Simulation summary

DFT-r2SCAN predicts that Ga on the Ni site (next to 8 Fe and 4 Pt) in Fe4CoPtNi2 (P4/mmm, tetragonal) (1 out of 8) (remark: doubtful: it includes the strain energy of another functional's geometry) has an energy of substitution of -0.33 eV.
DFT-r2SCAN gives TiCu2Al (P4mm) a DOS near E_F (about ±0.2 eV) of 0.578 states/eV per atom and an average Fermi velocity of 3.940 10⁵ m/s.
DFT (LDA) gives the (001) surface of karrooite (MgTi2O5) (Cmcm) (14.8 Å film) an average nearest-neighbor distance of 1.846 Å, a vertical distance between the film's topmost and bottommost nuclei of 13.80 Å and a minimum distance between any two atoms of 1.674 Å.
PBE+D3(BJ) gives the (110) 3C-gallium monophosphide surface (11.6 Å thick) a computed band-gap energy of 1.18 eV. Experiment gives bulk GaP (F-43m) a band gap of 2.35 eV.
DFT-r2SCAN gives the (100) alpha-cristobalite silicon(IV) oxide surface (P41212, tetragonal) (10.1 Å thick) an electron affinity (EA) of 4.99 eV. In experiments on SiO2 (phase not stated), the electron affinity is 0.9 eV.
rVV10 predicts that I substituting for Te in WVSe2Te2 (P-6m2) (1 in 8) has a DOS near E_F (about ±0.4 eV) of 0.316 states/eV per atom, a spin polarization around the Fermi energy of -35.46 %, a net spin magnetization integrated over the cell of 2.996 μ_B and a largest on-site spin moment of 0.713 μ_B.
RPBE+D3 predicts that the (110) face of lithium zinc nitride (LiZnN) (F-43m, cubic) (10.4 Å thick) (remark: doubtful: it includes the strain energy of another functional's geometry) has a γ_surf of 1.50 J m-2.
DFT-r2SCAN predicts that ordered AlIn0.5Ga0.5O3 (R3, rhombohedral) has an a of 5.008 Å and a cell parameter along the c axis of 13.33 Å.
HSE06@PBE predicts that the (010) ordered Ga0.4Al0.6P0.8As0.2 surface (Cm, monoclinic) (3.9 Å thick) has a computed band-gap energy of 2.76 eV.
DFT (LDA) gives the (11-20) ordered CdS0.5Se0.5 surface (P3m1, trigonal) (6.3 Å thick) a γ_surf of 0.46 J m-2.
DFT-HSE06 gives the (11-20) NiAs-type chromium(II) telluride surface (6.1 Å thick) a computed band-gap energy of 0.00 eV. Experiment gives bulk CrTe (B8_1 (NiAs type), P63/mmc) a band gap of 0 eV (metallic, no gap).
PBE+D3(BJ) gives ordered Sn0.5Ge0.5O2 (Cmmm, orthorhombic) a computed band-gap energy of 0.74 eV.